First-principles data

Li4ZnSi in P-3m1 by r2SCAN, for its lowest face => surface energy 0.57 J/m², work function 2.39 eV
Zr4AlC3 in P63/mmc by r2SCAN, for its lowest face => surface energy 1.91 J/m², work function 3.33 eV
In6TeO12 in R-3 by r2SCAN, for its lowest face => surface energy 0.84 J/m², ionisation energy of the face 7.16 eV
NaSc3S4 in P63/mmc by r2SCAN, for its lowest face => surface energy 0.63 J/m², work function 1.69 eV
Hf3ZrC2 in R-3m by r2SCAN, for its lowest face => surface energy 1.99 J/m², work function 3.64 eV
Gd2BiN in P4/nmm by r2SCAN, for its lowest face => surface energy 0.38 J/m², work function 3.87 eV
Sc2Hf3N4 in P-3m1 by r2SCAN, for its lowest face => surface energy 1.59 J/m², work function 2.90 eV
Ba2Mg2P3 in C2/m by r2SCAN+rVV10, for its lowest face => surface energy 0.66 J/m², ionisation energy of the face 3.11 eV
D022 VPt3 in I4/mmm by r2SCAN, for its lowest face => surface energy 1.90 J/m², work function 5.16 eV
MnPt5 in Cmmm by r2SCAN, for its lowest face => surface energy 1.74 J/m², work function 5.34 eV
HfNiBi in Pmma by r2SCAN, for its lowest face => surface energy 0.08 J/m², work function 4.18 eV
HfGeSe in P4/nmm by r2SCAN, for its lowest face => surface energy 0.27 J/m², work function 4.69 eV
HgCd3Te4 in P-4m2 by r2SCAN+rVV10, for its lowest face => surface energy 0.23 J/m², ionisation energy of the face 5.64 eV
Sc2Mg in Cmcm by r2SCAN+rVV10, for its lowest face => surface energy 1.02 J/m², work function 3.81 eV
La2NiZn in P21/m by r2SCAN, for its lowest face => surface energy 0.63 J/m², work function 2.62 eV
MnPtSb in F-43m by r2SCAN, for its lowest face => surface energy 1.11 J/m², work function 4.14 eV
Zn2Ge3O8 in P4332 by r2SCAN, for its lowest face => surface energy 1.16 J/m², ionisation energy of the face 6.84 eV
La2MgGeO6 in R-3 by r2SCAN, for its lowest face => surface energy 1.22 J/m², ionisation energy of the face 6.32 eV
Sc3ZrO6 in P21/m by r2SCAN, for its lowest face => surface energy 1.28 J/m², work function 3.21 eV
V3B2 in P4/mbm by r2SCAN, for its lowest face => surface energy 3.49 J/m², work function 4.52 eV
Ca5Ir3O12 in P-62m by r2SCAN, for its lowest face => surface energy 0.97 J/m², work function 5.16 eV
Mg2Rh in I4/mmm by r2SCAN+rVV10, for its lowest face => surface energy 0.70 J/m², work function 3.24 eV
PbSi3 in P-4m2 by r2SCAN+rVV10, for its lowest face => surface energy 0.79 J/m², work function 4.62 eV
RuNbO4 in Cmmm by r2SCAN, for its lowest face => surface energy 0.88 J/m², work function 5.08 eV
PdCu7 in Fm-3m by r2SCAN, for its lowest face => surface energy 1.55 J/m², work function 4.81 eV
orthorhombic CaFeO3 by r2SCAN, for its lowest face => surface energy 0.98 J/m², work function 5.82 eV
Ba3LaO4 in C2/m by r2SCAN, for its lowest face => surface energy 0.38 J/m², work function 2.72 eV
Hf5Al3 in P63/mcm by r2SCAN+rVV10, for its lowest face => surface energy 2.11 J/m², work function 4.09 eV
Sr3GdAl8 in R3m by r2SCAN+rVV10, for its lowest face => surface energy 0.92 J/m², work function 2.53 eV
Ta5Ge3B in P63/mcm by r2SCAN, for its lowest face => surface energy 1.98 J/m², work function 4.62 eV
CrWO4 in C2/m by r2SCAN, for its lowest face => surface energy 1.46 J/m², ionisation energy of the face 4.16 eV
Y5Ga2O2 in Imma by r2SCAN, for its lowest face => surface energy 1.01 J/m², work function 2.39 eV